Relaxed structures from a DFT study of Cu on Ga's site at the Ga core of the Lomer edge dislocation in GaP (F-43m)

They can include metastable forms and reference structures, such as a clean host or a free molecule. Learned potentials proposed many of the starting structures, and made any amorphous part.

The defect in the dipole's cell (CuGa279P280, charge +1, net moment 1 μB), relaxed in r2SCAN:
560
Lattice="19.1433 -19.3605 -1.9294 19.1434 19.3605 1.9258 0 0 15.4207" pbc="T T T"
Ga 19.168 -17.305 -0.004
P 17.365 -15.87 -0.003
P 21.184 -15.924 -0.005
Ga 19.662 -11.783 -0.008
Ga 23.495 -11.809 -0.005
Ga 15.911 -11.677 -0.002
Ga 12.144 -11.508 -0.002
P 25.491 -10.456 -0.004
P 21.594 -10.393 -0.005
P 10.204 -10.254 -0.001
P 14.078 -10.265 0
P 17.824 -10.344 -0.005
Ga 8.279 -6.413 -0.002
Ga 12.114 -6.422 0
Ga 15.879 -6.319 0
Ga 19.597 -6.228 -0.002
Ga 23.452 -6.21 -0.003
Ga 27.379 -6.123 -0.003
Ga 31.323 -6.121 -0.004
P 10.2 -5.162 0.003
P 6.442 -5.024 0.009
P 13.953 -5.033 0.011
P 17.658 -4.844 0.001
P 21.468 -4.828 -0.002
P 25.353 -4.77 -0.003
P 33.346 -4.767 -0.004
P 29.35 -4.653 -0.003
Ga 8.979 -1.147 0.042
Ga 5.289 -0.84 -0.021
Ga 15.096 -0.78 0.01
Ga 1.465 -0.719 -0.007
Ga 18.949 -0.712 0
Ga 22.831 -0.669 -0.002
Ga 35.871 -0.67 -0.005
Ga 26.781 -0.574 -0.003
Ga 31.92 -0.574 -0.004
Ga 11.397 -1.136 0.052
P 18.785 -18.648 1.925
Ga 21.398 -14.557 1.923
Ga 17.583 -14.512 1.925
P 23.406 -13.203 1.923
P 19.543 -13.144 1.924
P 15.836 -12.997 1.926
Ga 10.201 -8.965 1.927
Ga 14.068 -8.972 1.926
Ga 17.828 -9.006 1.925
Ga 21.601 -9.004 1.924
Ga 25.485 -9.024 1.924
Ga 29.351 -9.025 1.924
P 8.268 -7.701 1.926
P 12.139 -7.707 1.928
P 15.948 -7.63 1.927
P 19.69 -7.595 1.925
P 23.529 -7.614 1.924
P 27.415 -7.56 1.924
Ga 10.2 -3.877 1.932
Ga 6.555 -3.713 1.934
Ga 13.84 -3.709 1.931
Ga 17.469 -3.483 1.927
Ga 21.287 -3.453 1.925
Ga 25.223 -3.372 1.925
Ga 33.478 -3.37 1.924
Ga 29.352 -3.222 1.924
P 8.441 -2.433 1.933
P 11.958 -2.428 1.933
P 4.902 -2.131 1.937
P 15.497 -2.125 1.929
P 19.284 -2.063 1.926
P 23.142 -2.031 1.925
P 35.555 -2.031 1.923
P 27.15 -1.926 1.925
P 31.548 -1.926 1.924
Ga 7.85 1.836 1.926
Ga 12.545 1.857 1.938
Ga 3.885 2.007 1.923
Ga 16.527 2.023 1.929
Ga 20.388 2.063 1.926
Ga 24.173 2.12 1.926
Ga 34.526 2.118 1.923
Ga 27.7 2.575 1.925
Ga 31 2.575 1.925
P 10.209 2.996 1.928
P 5.988 3.334 1.925
P 14.422 3.339 1.927
P 18.372 3.445 1.926
P 22.191 3.495 1.926
P 25.756 3.772 1.925
P 32.943 3.772 1.925
P 29.35 4.122 1.925
Ga 8.271 7.424 1.927
Ga 12.149 7.433 1.93
Ga 16.064 7.563 1.926
Ga 19.9 7.593 1.925
Ga 23.645 7.691 1.926
Ga 27.408 7.853 1.925
P 10.207 8.89 1.927
P 14.068 8.914 1.927
P 17.964 8.975 1.925
P 21.736 9.027 1.924
P 25.477 9.1 1.926
Ga 23.665 13.049 1.929
Ga 19.959 13.139 1.926
Ga 16.108 13.157 1.926
P 18.087 14.536 1.925
P 21.889 14.521 1.925
Ga 19.168 -17.305 3.853
P 17.365 -15.87 3.852
P 21.184 -15.923 3.851
Ga 19.661 -11.782 3.855
Ga 23.495 -11.809 3.852
Ga 15.909 -11.674 3.854
Ga 12.143 -11.506 3.855
P 25.491 -10.455 3.851
P 21.594 -10.393 3.853
P 10.203 -10.252 3.856
P 14.076 -10.262 3.854
P 17.823 -10.343 3.855
Ga 8.287 -6.415 3.856
Ga 12.118 -6.415 3.854
Ga 15.874 -6.311 3.853
Ga 19.595 -6.225 3.853
Ga 23.451 -6.21 3.852
Ga 27.379 -6.123 3.852
Ga 31.322 -6.121 3.852
P 10.204 -5.163 3.854
P 6.454 -5.026 3.857
P 13.953 -5.024 3.853
P 17.657 -4.841 3.853
P 21.468 -4.828 3.853
P 25.353 -4.769 3.852
P 33.345 -4.768 3.852
P 29.349 -4.653 3.852
Ga 8.986 -1.181 3.854
Ga 11.408 -1.174 3.854
Ga 5.31 -0.792 3.855
Ga 15.088 -0.779 3.853
Ga 1.463 -0.718 3.853
Ga 18.946 -0.711 3.853
Ga 22.83 -0.668 3.853
Ga 35.869 -0.67 3.851
Ga 26.781 -0.574 3.852
Ga 31.919 -0.574 3.852
P 7.416 0.518 3.854
P 12.984 0.523 3.854
P 3.513 0.668 3.852
P 16.894 0.672 3.853
P 20.768 0.716 3.853
P 24.655 0.787 3.853
P 34.043 0.786 3.851
P 28.229 1.295 3.852
P 30.47 1.296 3.852
Ga 10.209 4.466 3.853
Ga 6.153 4.717 3.853
Ga 14.261 4.728 3.853
Ga 18.16 4.814 3.853
Ga 21.973 4.855 3.854
Ga 25.657 5.093 3.853
Ga 33.041 5.093 3.852
Ga 29.349 5.367 3.853
P 8.248 5.975 3.853
P 12.168 5.981 3.853
P 16.151 6.164 3.853
P 20.014 6.224 3.853
P 23.72 6.368 3.853
P 27.416 6.573 3.853
P 31.281 6.574 3.853
Ga 14.075 10.346 3.853
Ga 17.956 10.363 3.854
Ga 21.727 10.364 3.854
Ga 25.483 10.393 3.853
P 23.606 11.734 3.855
P 12.14 11.803 3.853
P 16.028 11.753 3.853
P 19.862 11.769 3.853
Ga 18.27 15.909 3.852
Ga 22.081 15.869 3.855
P 20.269 17.296 3.851
P 18.785 -18.649 5.78
Ga 21.407 -14.572 5.787
Ga 17.587 -14.514 5.782
P 19.551 -13.153 5.785
P 23.408 -13.206 5.78
P 15.839 -12.999 5.781
Ga 10.2 -8.963 5.784
Ga 14.067 -8.971 5.782
Ga 17.827 -9.003 5.781
Ga 21.601 -9.003 5.78
Ga 25.486 -9.025 5.78
Ga 29.351 -9.026 5.778
P 8.267 -7.699 5.786
P 12.138 -7.706 5.781
P 15.947 -7.629 5.779
P 19.691 -7.594 5.78
P 23.53 -7.614 5.78
P 27.416 -7.56 5.779
Ga 10.2 -3.877 5.777
Ga 6.555 -3.712 5.78
Ga 13.84 -3.709 5.776
Ga 17.469 -3.483 5.778
Ga 21.287 -3.453 5.78
Ga 25.223 -3.372 5.78
Ga 33.478 -3.37 5.779
Ga 29.352 -3.221 5.779
P 8.441 -2.432 5.776
P 11.958 -2.428 5.776
P 4.901 -2.129 5.773
P 15.497 -2.125 5.778
P 19.284 -2.063 5.78
P 23.142 -2.031 5.78
P 35.555 -2.031 5.779
P 27.15 -1.926 5.78
P 31.548 -1.926 5.779
Ga 7.85 1.836 5.781
Ga 12.545 1.857 5.769
Ga 3.883 2.009 5.781
Ga 16.526 2.023 5.778
Ga 20.387 2.063 5.78
Ga 24.173 2.12 5.781
Ga 34.526 2.118 5.779
Ga 27.699 2.575 5.78
Ga 31 2.575 5.78
P 10.209 2.997 5.78
P 5.987 3.334 5.78
P 14.422 3.339 5.78
P 18.372 3.445 5.781
P 22.191 3.495 5.781
P 25.756 3.772 5.78
P 32.943 3.772 5.78
P 29.349 4.122 5.78
Ga 8.27 7.424 5.779
Ga 12.149 7.433 5.777
Ga 16.063 7.562 5.78
Ga 19.899 7.591 5.781
Ga 23.647 7.692 5.781
Ga 27.408 7.853 5.781
P 10.207 8.89 5.78
P 14.068 8.913 5.78
P 17.963 8.973 5.781
P 21.736 9.025 5.781
P 25.479 9.102 5.782
Ga 19.956 13.135 5.781
Ga 23.676 13.051 5.781
Ga 16.107 13.156 5.781
P 18.086 14.535 5.781
P 21.889 14.515 5.781
Ga 19.177 -17.311 7.711
P 21.206 -15.951 7.716
P 17.372 -15.874 7.709
Ga 19.662 -11.781 7.709
Ga 23.497 -11.811 7.709
Ga 15.911 -11.676 7.708
Ga 12.144 -11.508 7.71
P 25.493 -10.457 7.707
P 21.596 -10.393 7.708
P 10.204 -10.254 7.71
P 14.078 -10.265 7.707
P 17.824 -10.343 7.709
Ga 8.277 -6.41 7.715
Ga 12.113 -6.421 7.708
Ga 15.878 -6.318 7.707
Ga 19.597 -6.227 7.707
Ga 23.452 -6.21 7.707
Ga 27.379 -6.124 7.707
Ga 31.323 -6.121 7.707
P 10.199 -5.161 7.707
P 6.441 -5.018 7.708
P 13.952 -5.032 7.697
P 17.658 -4.843 7.704
P 21.468 -4.828 7.707
P 25.353 -4.769 7.707
P 33.345 -4.767 7.707
P 29.35 -4.653 7.707
Ga 8.978 -1.147 7.667
Ga 11.397 -1.137 7.657
Ga 5.286 -0.835 7.73
Ga 15.095 -0.78 7.697
Ga 1.464 -0.718 7.713
Ga 18.948 -0.712 7.706
Ga 22.831 -0.669 7.707
Ga 35.87 -0.67 7.707
Ga 26.781 -0.574 7.708
Ga 31.92 -0.574 7.707
P 7.397 0.524 7.71
P 12.993 0.53 7.698
P 3.515 0.663 7.702
P 16.895 0.673 7.707
P 20.769 0.716 7.708
P 24.655 0.787 7.708
P 34.044 0.786 7.706
P 28.23 1.295 7.708
P 30.47 1.295 7.707
Ga 10.217 4.483 7.693
Ga 6.155 4.715 7.71
Ga 14.261 4.729 7.704
Ga 18.16 4.814 7.707
Ga 21.973 4.855 7.708
Ga 25.657 5.093 7.708
Ga 33.043 5.091 7.708
Ga 29.35 5.367 7.708
P 8.249 5.978 7.706
P 12.173 5.989 7.704
P 16.152 6.164 7.709
P 20.014 6.224 7.709
P 23.721 6.367 7.708
P 27.417 6.572 7.708
P 31.283 6.572 7.708
Ga 14.074 10.344 7.708
Ga 17.956 10.363 7.709
Ga 21.727 10.365 7.709
Ga 25.483 10.393 7.71
P 23.606 11.736 7.708
P 12.14 11.803 7.709
P 16.027 11.752 7.709
P 19.862 11.769 7.709
Ga 18.269 15.909 7.709
Ga 22.08 15.87 7.707
P 20.268 17.296 7.708
P 18.809 -18.66 9.635
Ga 21.407 -14.572 9.634
Ga 17.588 -14.514 9.635
P 19.552 -13.153 9.634
P 23.413 -13.211 9.634
P 15.84 -12.999 9.636
Ga 10.199 -8.967 9.638
Ga 14.072 -8.977 9.634
Ga 17.828 -9.004 9.636
Ga 21.602 -9.003 9.634
Ga 25.487 -9.025 9.634
Ga 29.352 -9.026 9.635
P 8.263 -7.705 9.637
P 12.141 -7.714 9.632
P 15.947 -7.629 9.635
P 19.691 -7.594 9.635
P 23.53 -7.614 9.634
P 27.417 -7.561 9.635
Ga 6.487 -3.692 9.632
Ga 13.867 -3.742 9.626
Ga 17.475 -3.492 9.632
Ga 21.288 -3.455 9.635
Ga 25.224 -3.372 9.635
Ga 33.481 -3.37 9.635
Ga 29.353 -3.222 9.635
P 8.444 -2.466 9.569
P 11.938 -2.466 9.559
P 15.496 -2.129 9.625
P 19.282 -2.063 9.634
P 23.142 -2.031 9.635
P 35.558 -2.032 9.634
P 27.15 -1.926 9.635
P 31.55 -1.926 9.635
Ga 7.902 1.852 9.613
Ga 12.525 1.877 9.591
Ga 16.523 2.026 9.627
Ga 20.387 2.063 9.634
Ga 24.173 2.12 9.636
Ga 34.531 2.117 9.634
Ga 27.701 2.575 9.635
Ga 31.002 2.575 9.635
P 10.224 3.023 9.621
P 6.007 3.327 9.632
P 14.416 3.341 9.635
P 18.371 3.446 9.636
P 22.191 3.495 9.636
P 25.757 3.771 9.636
P 32.946 3.77 9.635
P 29.351 4.121 9.635
Ga 8.273 7.422 9.635
Ga 12.149 7.433 9.634
Ga 16.064 7.562 9.637
Ga 19.9 7.593 9.637
Ga 23.645 7.691 9.636
Ga 27.408 7.853 9.636
P 10.208 8.89 9.636
P 14.068 8.913 9.636
P 17.964 8.975 9.638
P 21.736 9.027 9.638
P 25.477 9.1 9.636
Ga 19.959 13.14 9.636
Ga 23.666 13.052 9.635
Ga 16.107 13.156 9.636
P 18.086 14.535 9.636
P 21.888 14.522 9.637
Ga 10.186 -3.932 9.661
P 4.886 -2.052 9.701
Ga 3.914 1.961 9.656
P 21.209 -15.955 11.549
Ga 19.178 -17.312 11.558
P 17.373 -15.875 11.561
Ga 19.662 -11.782 11.56
Ga 23.497 -11.812 11.559
Ga 15.911 -11.676 11.563
Ga 12.145 -11.509 11.564
P 25.493 -10.457 11.562
P 21.596 -10.394 11.561
P 10.204 -10.256 11.565
P 14.078 -10.265 11.564
P 17.824 -10.344 11.562
Ga 8.257 -6.424 11.566
Ga 12.13 -6.443 11.564
Ga 15.88 -6.318 11.563
Ga 19.598 -6.228 11.563
Ga 23.452 -6.21 11.562
Ga 27.38 -6.124 11.562
Ga 31.324 -6.121 11.562
P 10.201 -5.204 11.565
P 6.447 -5.002 11.568
P 13.951 -5.029 11.564
P 17.658 -4.843 11.563
P 21.468 -4.828 11.563
P 25.354 -4.769 11.562
P 33.347 -4.768 11.562
P 29.35 -4.653 11.562
Ga 8.308 -1.382 11.568
Ga 11.961 -1.41 11.565
Cu 5.412 -0.783 11.567
Ga 15.158 -0.803 11.564
Ga 1.512 -0.718 11.563
Ga 18.958 -0.716 11.563
Ga 22.833 -0.669 11.563
Ga 35.882 -0.672 11.561
Ga 26.782 -0.575 11.563
Ga 31.924 -0.574 11.562
P 3.604 0.574 11.557
P 7.366 0.643 11.564
P 12.997 0.592 11.564
P 16.908 0.688 11.564
P 20.771 0.718 11.563
P 24.656 0.787 11.563
P 34.053 0.784 11.561
P 28.232 1.295 11.563
P 30.473 1.295 11.563
Ga 10.22 4.48 11.564
Ga 6.162 4.706 11.563
Ga 14.258 4.73 11.564
Ga 18.16 4.814 11.564
Ga 21.973 4.855 11.564
Ga 25.657 5.093 11.563
Ga 33.044 5.091 11.562
Ga 29.35 5.367 11.563
P 8.252 5.975 11.564
P 12.172 5.989 11.564
P 16.15 6.163 11.564
P 20.014 6.224 11.564
P 23.72 6.367 11.564
P 27.417 6.572 11.563
P 31.284 6.571 11.563
Ga 14.075 10.345 11.564
Ga 17.959 10.368 11.565
Ga 21.729 10.369 11.565
Ga 25.476 10.391 11.563
P 23.606 11.742 11.567
P 12.141 11.803 11.564
P 16.028 11.753 11.564
P 19.866 11.776 11.567
Ga 18.277 15.911 11.563
Ga 22.121 15.902 11.551
P 20.275 17.292 11.564
P 4.892 -2.058 13.428
P 18.786 -18.649 13.49
Ga 21.409 -14.575 13.479
Ga 17.587 -14.515 13.488
P 19.553 -13.155 13.483
P 23.409 -13.207 13.487
P 15.84 -12.999 13.49
Ga 10.199 -8.967 13.491
Ga 14.072 -8.977 13.493
Ga 17.828 -9.004 13.489
Ga 21.602 -9.004 13.488
Ga 25.486 -9.025 13.489
Ga 29.352 -9.026 13.49
P 8.263 -7.705 13.495
P 12.141 -7.714 13.497
P 15.947 -7.63 13.491
P 19.691 -7.594 13.49
P 23.53 -7.614 13.489
P 27.416 -7.56 13.49
Ga 10.186 -3.932 13.469
Ga 6.487 -3.699 13.509
Ga 13.867 -3.742 13.503
Ga 17.475 -3.493 13.494
Ga 21.288 -3.455 13.491
Ga 25.224 -3.372 13.49
Ga 33.481 -3.369 13.489
Ga 29.353 -3.222 13.49
P 15.496 -2.129 13.502
P 19.283 -2.063 13.493
P 23.142 -2.031 13.491
P 35.559 -2.032 13.489
P 27.15 -1.926 13.49
P 31.55 -1.926 13.489
Ga 7.905 1.851 13.516
Ga 12.526 1.877 13.537
Ga 3.92 1.955 13.467
Ga 16.523 2.026 13.501
Ga 20.387 2.063 13.492
Ga 24.173 2.12 13.491
Ga 34.531 2.116 13.488
Ga 27.701 2.575 13.49
Ga 31.002 2.575 13.49
P 10.224 3.023 13.506
P 6.008 3.325 13.494
P 14.417 3.341 13.493
P 18.371 3.446 13.492
P 22.191 3.495 13.491
P 25.757 3.771 13.49
P 32.947 3.77 13.489
P 29.351 4.121 13.49
Ga 8.273 7.422 13.492
Ga 12.149 7.433 13.494
Ga 16.064 7.562 13.492
Ga 19.9 7.593 13.491
Ga 23.645 7.691 13.491
Ga 27.407 7.852 13.491
P 10.208 8.89 13.492
P 14.068 8.913 13.492
P 17.964 8.975 13.491
P 21.736 9.027 13.491
P 25.477 9.101 13.491
Ga 23.667 13.066 13.492
Ga 16.111 13.158 13.491
Ga 19.973 13.153 13.491
P 18.089 14.537 13.491
P 21.898 14.545 13.492
P 8.443 -2.469 13.563
P 11.938 -2.466 13.571
P 7.397 0.524 15.418
P 12.993 0.53 15.43
P 3.518 0.66 15.422
P 16.895 0.673 15.421
P 20.769 0.716 15.419
P 24.655 0.787 15.419
P 34.044 0.786 15.416
P 28.23 1.295 15.418
P 30.47 1.295 15.418
Ga 10.218 4.483 15.435
Ga 6.156 4.715 15.416
Ga 14.262 4.729 15.424
Ga 18.161 4.814 15.42
Ga 21.973 4.855 15.419
Ga 25.657 5.093 15.418
Ga 33.044 5.091 15.417
Ga 29.35 5.367 15.418
P 8.249 5.978 15.421
P 12.173 5.989 15.424
P 16.152 6.164 15.419
P 20.015 6.224 15.419
P 23.72 6.367 15.418
P 27.417 6.572 15.418
P 31.284 6.571 15.418
Ga 14.075 10.345 15.42
Ga 17.959 10.368 15.418
Ga 21.729 10.369 15.418
Ga 25.477 10.391 15.42
P 23.606 11.742 15.417
P 12.141 11.803 15.419
P 16.028 11.753 15.419
P 19.866 11.776 15.416
Ga 18.279 15.912 15.418
Ga 22.124 15.902 15.433
P 20.277 17.292 15.415
